Hf2Ta3Si4 (P2_1/c, no. 14); PET-MAD-S 1.6 (machine-learned potential); bulk modulus K: 167 GPa
YNi11Si (C2/m, no. 12), neutral Ni vacancy defect (next to 8 Ni and 2 Si), 26-atom simulation cell; SOGGA; average DOS within approximately ±0.4 eV of the Fermi level: 1.569 states/eV per atom; spin polarization near EF: -16.03 %; total spin magnetic moment of the cell: 3.007 Bohr magnetons; max. atomic spin moment ms: 0.226 Bohr magnetons